Calculated properties

Q: What does r2SCAN+D4 give for silver antimony selenide in No. 123?
A: The density of electronic states g(E) within roughly 0.2 eV on either side of the Fermi level is 0.266 states/eV per atom and the Fermi velocity averaged over the Fermi surface is 4.033 10⁵ m/s.